HISS predicts that the C_O substitutional defect near the amorphous SiO2–amorphous InGaZnO4 interface, model 2 (in the amorphous InGaZnO4, 2.0 Å away from interface 1) (remark: one site in one model; the glass itself may hold the carrier; includes a wider rearrangement of the stack; the same calculation in HSE06 missed its lab check) has an Et − Ev (+1/0), a-InGaZnO4 of 3.41 eV.